pristine Mo(110), surface Mo atom (bonded to 10 Mo, and to N of the adsorbate; 0.1 Å above the adsorbate-free surface's top heavy atom) beside intact adsorbed SiMe3(NHSiMe3), 0.89 nm⁻² coverage | RPBE ΔSCF on r²SCAN+rVV10 geometries (remark: its lab check passed, but had no case like this) | core-level Mo 3d5/2 binding energy (from the Fermi level, calibrated to one measured line): 227.78 eV | core-level Mo 3d5/2 binding-energy shift (relative to the substrate's own line): -0.11 eV